Calculated properties

When ScInGa2B4N8 (C2) is calculated with PBEsol, the volume is 9 Å³/atom.

When a neutral missing Sb atom (v_{Sb}) in GeSb2Te4 (#166) (28 atoms per supercell, pure elements as reference) is calculated with MACE-MPA-0 (machine-learned potential), the formation energy E_f is 0.4 eV.

We ran r2SCAN+rVV10 on CrB4 (#71) and found that its formation energy per atom is -0.3 eV/atom.

When LaScO3 (#11) is calculated with PBE, the static relative permittivity is 17. Experimentally, LaScO3 (Pnma) has a static permittivity of 30 (298 K).